{"compound": "cubic aluminum (Al)", "space_group": "Fm-3m, #225", "system": "tantalum replacing aluminum at the intrinsic stacking fault on the (111) plane", "method": "r²SCAN (VASP)", "remark": "this method missed its lab check; the reference site may not be converged; no larger than its uncertainty", "change in fault energy per 1% of sites, estimated for a dilute random solid solution [mJ/m²]": -7.0}
{"compound": "cubic copper (Cu)", "space_group": "Fm-3m, #225", "system": "calcium replacing copper at the intrinsic stacking fault on the (111) plane", "method": "r²SCAN", "remark": "this method missed its lab check", "change in fault energy per 1% of sites, estimated for a dilute random solid solution [mJ/m²]": -5.0}
{"compound": "cubic aluminum antimonide (AlSb)", "space_group": "F-43m, #216", "system": "indium replacing aluminum at the intrinsic stacking fault on the (111) plane, in the q = 0 charge state", "method": "r²SCAN (VASP)", "remark": "not checked against measurements; no larger than its uncertainty", "change in the fault energy per 1% of sites (of the Al sites, estimated for a dilute random solution) [mJ/m²]": 0.0}
{"compound": "hexagonal titanium (Ti)", "space_group": "P63/mmc, #194", "system": "substitutional In solute on the Ti site at the (0001) deformation fault (I2)", "method": "r²SCAN", "remark": "this method missed its lab check", "change in fault energy per 1% of sites, estimated for a dilute random solid solution [mJ/m²]": -29.2}
{"compound": "cubic iridium (Ir)", "space_group": "Fm-3m, #225", "system": "osmium replacing iridium at the intrinsic stacking fault on the (111) plane", "method": "r²SCAN", "remark": "this method missed its lab check", "change in fault energy per 1% of sites, estimated for a dilute random solid solution [mJ/m²]": -7.4}
{"compound": "cubic rhodium (Rh)", "space_group": "Fm-3m, #225", "system": "tellurium replacing rhodium at the intrinsic stacking fault on the (111) plane", "method": "r²SCAN", "remark": "this method missed its lab check", "change in fault energy per 1% of sites, estimated for a dilute random solid solution [mJ/m²]": -7.2}